* Ni5Al3 in Cmmm, (100)-plane biaxial strain: +2%: EAM (force field) (remark: doubtful: it relaxed to a cell whose proportions differ from the given one's by over 8%) energy relative to the unstrained cell 1.730 meV/atom, mean in-plane stress, positive in tension 0.959 GPa
* K2Ca2AsP in P-4m2: DFT-PBEsol electron effective mass 0.24 m_e
* rhombohedral trinickel carbide, +2% equibiaxial strain in (10-10), other strain components zero: DFT-PBEsol (remark: without LO-TO splitting) highest zone-center phonon 685 cm-1
* LiCu3TiTe4 in P-43m: DFT-HSE06 volume 26 Å³/atom